DFT results

When KCaSn<sub>2</sub>O<sub>6</sub> (Cmmm, No. 65) is calculated with r²SCAN, the ΔH<sub>f</sub> is -2.0 eV per atom.
When CoAsO4 (P2/m) is calculated with RPA@r2SCAN, the ΔH<sub>f</sub> is -1.2 eV per atom.
When SnPd2SeS2 (C2/m) is calculated with r²SCAN, the ΔH<sub>f</sub> is -0.4 eV per atom.
When Co<sub>5</sub>Pd<sub>2</sub>Ni (R3m, No. 160) is calculated with PET-OMat-S (machine-learned potential), the ΔH<sub>f</sub> is 0.1 eV per atom.
We ran HSE06 on Mg<sub>2</sub>AgF<sub>5</sub> (Cmcm, No. 63) and found that its ΔH<sub>f</sub> is -3.0 eV per atom.
We ran LDA on Y<sub>3</sub>ScGeBiTe<sub>2</sub> (Pm, No. 6) (remark: doubtful: it includes the strain energy of another functional's geometry) and found that its ΔH<sub>f</sub> is -1.2 eV per atom.
We ran r2SCAN+SOC on Ag4PbBi (F-43m) and found that its ΔH<sub>f</sub> is 0.1 eV per atom.
We ran TM on CuS (P63mc) and found that its ΔH<sub>f</sub> is -0.1 eV per atom. Experimentally, CuS (hexagonal, P63/mmc) has a formation enthalpy of -53 kJ/mol.
We ran PBEsol on LiAuCl2 (R-3m) and found that its ΔH<sub>f</sub> is -1.0 eV per atom.
When TiMoCo<sub>4</sub>Ag<sub>2</sub> (P-4m2, No. 115) is calculated with LDA (remark: doubtful: it includes the strain energy of another functional's geometry), the ΔH<sub>f</sub> is 0.2 eV per atom.
We ran LDA on B<sub>6</sub>As<sub>5</sub>Sb (Pm, No. 6) (remark: doubtful: it includes the strain energy of another functional's geometry) and found that its ΔH<sub>f</sub> is 0.1 eV per atom.
When Ir<sub>2</sub>Rh<sub>4</sub>Al<sub>3</sub>Sn<sub>3</sub> (Pmmm, No. 47) is calculated with r²SCAN, the ΔH<sub>f</sub> is -0.6 eV per atom.
We ran r²SCAN on PdPtSi<sub>2</sub> (Pmc2<sub>1</sub>, No. 26) and found that its ΔH<sub>f</sub> is -0.6 eV per atom.
When Rh<sub>3</sub>Co<sub>2</sub> (Cmmm, No. 65) is calculated with PET-OMat-S (machine-learned potential), the ΔH<sub>f</sub> is 0.1 eV per atom.
We ran RPA@r2SCAN on HfZrSeS<sub>5</sub> (Pm, No. 6) and found that its ΔH<sub>f</sub> is -1.4 eV per atom.
When KHgTlCl<sub>6</sub> (P312, No. 149) is calculated with PET-OMAD-S (machine-learned potential), the ΔH<sub>f</sub> is -1.0 eV per atom.
We ran r²SCAN on Ga<sub>3</sub>Al<sub>2</sub>PSb<sub>4</sub> (R3m, No. 160) and found that its ΔH<sub>f</sub> is -0.2 eV per atom.
When In4GaAs4Bi (R3m) is calculated with WC (remark: doubtful: it includes the strain energy of another functional's geometry), the ΔH<sub>f</sub> is -0.2 eV per atom.
We ran MS1 on Sr<sub>3</sub>Bi<sub>2</sub> (R-3c, No. 167) (remark: doubtful: it includes the strain energy of another functional's geometry) and found that its ΔH<sub>f</sub> is -0.9 eV per atom.
When SnAlF<sub>5</sub> (Immm, No. 71) is calculated with TM (remark: doubtful: it includes the strain energy of another functional's geometry), the ΔH<sub>f</sub> is -3.0 eV per atom.
We ran HSE06 on IrGa<sub>2</sub> (Fm-3m, No. 225) (remark: doubtful: it includes the strain energy of another functional's geometry) and found that its ΔH<sub>f</sub> is -0.5 eV per atom.
When Cr<sub>4</sub>ZnGa (P4/nmm, No. 129) is calculated with PBEsol (remark: not the ground state; doubtful), the ΔH<sub>f</sub> is 0.0 eV per atom.
When Sn2SiGeO8 (I-4m2) is calculated with LDA (remark: doubtful: it includes the strain energy of another functional's geometry), the ΔH<sub>f</sub> is -2.2 eV per atom.
When Rh<sub>4</sub>AuSn<sub>3</sub> (P4/mmm, No. 123) is calculated with r²SCAN, the ΔH<sub>f</sub> is -0.3 eV per atom.